{"formula": "CuMo8", "sg": "#139", "case": "+0.5% uniaxial strain along [110]", "xc": "r²SCAN", "average transverse strain [%]": -0.176}
{"formula": "BeSn2ZnTe4", "sg": "#12", "case": "-3% biaxial strain in the (001) plane", "xc": "HSE", "calculated band gap [eV]": 0.00}
{"formula": "CrWMo2C2N2", "sg": "P-3m1", "xc": "PBEsol+DMFT", "largest screened d-shell local moment in the paramagnetic phase [μ_B]": 0.118, "largest unscreened (instantaneous) d-shell local moment [μ_B]": 1.905, "quasiparticle mass enhancement": 1.152}
{"formula": "Sc2CoSn", "sg": "#123", "xc": "HSE", "density of electronic states g(E) within roughly 0.2 eV on either side of the Fermi level [states/eV per atom]": 0.342, "spin polarisation of the electronic states near the Fermi level [%]": -3.63}
{"formula": "GaAl3BAs5", "sg": "#160", "case": "R3m order with 29% unlike pairs", "xc": "GFN1-xTB (tight binding)", "remark": "doubtful: it includes the strain energy of another functional's geometry", "relative energy vs. the R3m ordering with 14% heteroatomic pairs [meV atom⁻¹]": -8.961}
{"formula": "MgCd2Zn3S6", "sg": "#156", "case": "P3m1 order with 29% unlike pairs", "xc": "HSE", "a [Å]": 3.965, "unit-cell parameter c [Å]": 19.59, "density [g/cm³]": 3.970, "mean nearest-neighbour distance [Å]": 2.402}
{"formula": "B2 NiMn", "case": "-2% uniaxial strain along [001]", "xc": "HSE", "total magnetic moment per atom [μ_B/atom]": 2.50}
{"formula": "Fe5Sn4Si", "sg": "P4/mmm", "xc": "r²SCAN", "total magnetic moment per atom [μ_B/atom]": 0.64}
{"formula": "DyPd2Pb", "sg": "#225", "xc": "r²SCAN", "total magnetic moment per atom [μ_B/atom]": 1.21}
{"formula": "Zr2TiZn3", "sg": "#123", "xc": "GGA-PBEsol", "lowest optical phonon frequency at Γ (imaginary shown as negative) [cm^-1]": 105.4}
{"formula": "TiZn2Al5", "sg": "#12", "case": "+2% biaxial strain in the (010) plane", "xc": "optPBE-vdW", "density of electronic states g(E) within roughly 0.2 eV on either side of the Fermi level [states/eV per atom]": 0.337}
{"formula": "LaSO", "sg": "Cmce", "case": "+3.6% shear strain between [100] and [001]", "xc": "GGA-PBEsol", "mean nearest-neighbour distance [Å]": 2.277, "minimum first-shell coordination distance d_min of O [Å]": 2.360, "distance from oxygen to the furthest atom in its first coordination sphere [Å]": 2.406}
{"formula": "VNi", "sg": "#38", "xc": "MS-B86bl", "remark": "doubtful: it includes the strain energy of another functional's geometry", "energy per atom referenced to the CsCl-type structure [meV atom⁻¹]": -68.29}
{"formula": "Ba2UMnS6", "sg": "#225", "xc": "LDA+U", "largest on-site spin moment [μ_B]": 4.108}
{"formula": "ZrVNi2Si4", "sg": "#99", "xc": "PET-OMat-S (machine-learned potential)", "lowest optical phonon frequency at Γ (imaginary shown as negative) [cm^-1]": 148.0}
{"formula": "epsilon-Ti2N", "sg": "#136", "xc": "OFR2", "density of electronic states g(E) within roughly 0.2 eV on either side of the Fermi level [states/eV per atom]": 0.471}